First-principles data

| formula | space group | system | functional | result |
|---|---|---|---|---|
| TaOF3 | Cmcm, No. 63 | - | r²SCAN+rVV10 | ρ 5.34 g/cm^3; cohesive energy 6.13 eV atom⁻¹ |
| Li4Cd5As5 | R3m, No. 160 | - | r²SCAN | enthalpy of formation -0.49 eV atom⁻¹ |
| CsAuSi | Immm | - | phonons alone in r²SCAN, at 300 K | electron λ_mfp (300 K, r2SCAN) 8.0 nm |
| LiAsTe2 | C2/c | - | r²SCAN | ε_inf 19.85 |
| RbMgF3 | P63/mmc | - | r²SCAN+rVV10 | average volume per atom 15.4 Å³/atom |
| BiScS3 | Pnma, No. 62 | - | r²SCAN | total magnetic moment per atom 0.00 μ_B/atom |
| LiB3 | P42/mmc, No. 131 | - | r²SCAN | enthalpy of formation -0.26 eV atom⁻¹ |
| MnSbTe2I | P3m1, No. 156 | - | r²SCAN+rVV10, averaged at 300 K | direction-averaged hole mass 0.81 m_e |
| Cu3PS4 | Pmn21, No. 31 | - | r²SCAN+rVV10 | DOS effective mass of electrons m_de 2.02 m_e; minimum directional electron effective mass 0.44 m_e; m*_e along the heaviest axis 4.04 m_e; energy of the next band above the CBM at the same k-point, relative to the CBM 0.14 eV; density of states effective mass of holes m_dh 1.39 m_e; lowest hole effective mass in any crystal direction 0.74 m_e |
| NbSe2Br2 | C2/m, No. 12 | - | r²SCAN | m_h* along the heaviest direction 5.41 m_e; density of states effective mass of holes m_dh 3.41 m_e; VB1–VB2 splitting at the VBM 1.06 eV; smallest separation ΔE_min to the next band for near-edge hole states 0.81 eV; conduction-band effective mass ratio in the layer plane (heaviest to lightest direction) 19.5; lightest in-plane electron effective mass 0.38 m_e |
| AgSnTeI | P3m1 | - | r²SCAN | calculated electronic band gap 1.05 eV |
| AgScS2 | P3121, No. 152 | no spin | r²SCAN | enthalpy of formation -1.43 eV atom⁻¹ |
| SrP3 | C2/m, No. 12 | - | HSE06 | calculated electronic band gap 0.32 eV |
| KPd3B | P6/mmm, No. 191 | - | r²SCAN | signed spin polarisation of the current (majority +, minority −) 0.0 %; minimum plasma frequency over all directions 3.83 eV; max. eigenvalue of the ω_p tensor 4.62 eV; ρλ figure of merit 21.9 10⁻¹⁶ Ω m²; resistivity × electron MFP, best axis 19.6 10⁻¹⁶ Ω m²; resistivity scaling figure of merit ρ_0 × λ (worst axis) 23.4 10⁻¹⁶ Ω m² |
| KHfTiN3 | Cmcm, No. 63 | - | HSE06 | calculated electronic band gap 2.14 eV |
| YAl2Ge2 | P-3m1, No. 164 | - | GGA-PBEsol | ρ(300 K) for 8 nm × 8 nm wire 21.4 μΩ-cm |